DFT results

compound	system	theory	remark	result
acac overlayer on the (111) face of nickel	1.32 nm² cell, acac: acetylacetonate	r²SCAN+rVV10//rev-vdW-DF2	not checked against measurements	mean formation energy per adsorbate (0.8 per nm², against CH4(g), H2O(g) and H2(g)) 4.29 eV; mean formation energy per adsorbate (1.5 per nm², against CH4(g), H2O(g) and H2(g)) 4.34 eV
CH3C on Rh(211)	1.07 nm² cell	rev-vdW-DF2	a forced packing, past saturation	mean formation energy per adsorbate (12.2 per nm², against CH4(g) and H2(g)) 2.10 eV
acac overlayer on the (321) face of molybdenum	1.11 nm² cell, acac: acetylacetonate	r²SCAN+rVV10//rev-vdW-DF2	not checked against measurements; at best metastable in rev-vdW-DF2; a forced packing, past saturation	mean formation energy per adsorbate (5.4 per nm², against CH4(g), H2O(g) and H2(g)) 4.58 eV
adlayer of Me-amd on Sc/Si-terminated ScSi(010) (axes c < a < b)	1.6 nm² cell, Me-amd: N,N'-dimethylacetamidinate	RPBE//rev-vdW-DF2	not checked against measurements; a forced packing, past saturation	mean formation energy per adsorbate (4.4 per nm², against CH4(g), NH3(g) and H2(g)) 5.23 eV
surface-bound CH3O on the mixed Al/Ni-terminated (110) plane of NiAl	0.94 nm² cell	optB88-vdW//rev-vdW-DF2	not checked against measurements	mean formation energy per adsorbate (1.1 per nm², against CH4(g), H2O(g) and H2(g)) 0.08 eV; mean formation energy per adsorbate (3.2 per nm², against CH4(g), H2O(g) and H2(g)) 0.03 eV; mean formation energy per adsorbate (4.3 per nm², against CH4(g), H2O(g) and H2(g)) 0.00 eV; mean formation energy per adsorbate (5.3 per nm², against CH4(g), H2O(g) and H2(g)) 0.04 eV; mean formation energy per adsorbate (6.4 per nm², against CH4(g), H2O(g) and H2(g)) 0.05 eV; mean formation energy per adsorbate (7.5 per nm², against CH4(g), H2O(g) and H2(g)) 0.08 eV
an adlayer of atomic Sc on Al/Sc-terminated Al3Sc(111)	1.16 nm² cell	RPBE//rev-vdW-DF2	not checked against measurements	mean formation energy per adsorbate (0.9 per nm², against Sc(s)) 0.41 eV; mean formation energy per adsorbate (8.6 per nm², against Sc(s)) 0.03 eV; mean formation energy per adsorbate (10.3 per nm², against Sc(s)) 0.02 eV; mean formation energy per adsorbate (11.2 per nm², against Sc(s)) 0.10 eV; mean formation energy per adsorbate (13.8 per nm², against Sc(s)) 0.34 eV
(CH3)3CN adlayer on the Si-terminated TaSi2(10-12) surface	2.04 nm² cell	r²SCAN+rVV10//rev-vdW-DF2	not checked against measurements; lies above a mixture of thinner and denser layers in rev-vdW-DF2	mean formation energy per adsorbate (3.4 per nm², against CH4(g), NH3(g) and H2(g)) 2.35 eV
surface-bound CH3O on the mixed Hf/N-terminated (100) plane of HfN	1.03 nm² cell	RPBE//rev-vdW-DF2	not checked against measurements; the program warned about an electronic state	mean formation energy per adsorbate (1.0 per nm², against CH4(g), H2O(g) and H2(g)) -0.25 eV; mean formation energy per adsorbate (7.8 per nm², against CH4(g), H2O(g) and H2(g)) -0.15 eV; mean formation energy per adsorbate (8.8 per nm², against CH4(g), H2O(g) and H2(g)) -0.06 eV; mean formation energy per adsorbate (9.7 per nm², against CH4(g), H2O(g) and H2(g)) 0.15 eV
Si/Ti-terminated Ti5Si3(0001) with an adlayer of Ti atoms	1.44 nm² cell	RPBE//rev-vdW-DF2	not checked against measurements; lies above a mixture of thinner and denser layers in rev-vdW-DF2; its magnetic state may differ from rev-vdW-DF2's; the program warned about an electronic state	mean formation energy per adsorbate (12.5 per nm², against Ti(s)) 0.09 eV
layer of H adatoms on the Si-terminated C49-TiSi2(021) surface (a < c < b setting)	1.36 nm² cell	optB88-vdW//rev-vdW-DF2	not checked against measurements	mean formation energy per adsorbate (0.7 per nm², against H2(g)) -0.39 eV; mean formation energy per adsorbate (2.2 per nm², against H2(g)) -0.37 eV; mean formation energy per adsorbate (3.7 per nm², against H2(g)) -0.34 eV; mean formation energy per adsorbate (11.1 per nm², against H2(g)) -0.21 eV; mean formation energy per adsorbate (13.3 per nm², against H2(g)) -0.20 eV; mean formation energy per adsorbate (14.7 per nm², against H2(g)) -0.19 eV
Br/Al3Ti(110) adlayer system with atomic Br on the Al termination	1.4 nm² cell	rev-vdW-DF2	not checked against measurements; the surface itself rearranges; at best metastable in rev-vdW-DF2; may be far too high, as forms that rebuild the surface were set aside	mean formation energy per adsorbate (9.3 per nm², against Br2(g)) -1.71 eV
SiF adlayer on the Si-terminated Mo3Si(110) surface	1.35 nm² cell	rev-vdW-DF2	not checked against measurements	mean formation energy per adsorbate (0.7 per nm², against HF(g), SiH4(g) and H2(g)) -1.69 eV; mean formation energy per adsorbate (3.0 per nm², against HF(g), SiH4(g) and H2(g)) -1.79 eV; mean formation energy per adsorbate (5.9 per nm², against HF(g), SiH4(g) and H2(g)) -1.66 eV; mean formation energy per adsorbate (8.9 per nm², against HF(g), SiH4(g) and H2(g)) -1.57 eV; mean formation energy per adsorbate (11.8 per nm², against HF(g), SiH4(g) and H2(g)) -1.39 eV